DFT results

molybdenum boride (Mo5B6) (space group Cmmm, no. 65) / PBEsol / Debye characteristic temperature from elastic data 760.6 K
molybdenum chromium antimonide (MoCrSb4) (space group P2/m, no. 10) / PET-OMat-S (machine-learned potential) / Debye characteristic temperature from elastic data 247.7 K
gallium aluminum phosphide (GaAlP2) (space group R3m, no. 160) / PBE / Debye characteristic temperature from elastic data 473.7 K
indium gold oxide (InAu7O4) (space group C2/m, no. 12) / r²SCAN / Debye characteristic temperature from elastic data 82.58 K